First-principles data

With r2SCAN, we obtain for the 12 Ga atoms in amorphous Ga-Zn mixed oxide with a molar Ga-to-Zn ratio of 1:5 (undefected host, quenched structure no. 7) (remark: such values missed their lab check; a learned potential made the glass) an average absolute nuclear quadrupole coupling constant C_Q of ⁷¹Ga across all sites of 15.4 MHz and an average absolute ⁷¹Ga NQCC (C_Q) across the 11 sites bonded to 4 O atoms of 15.5 MHz.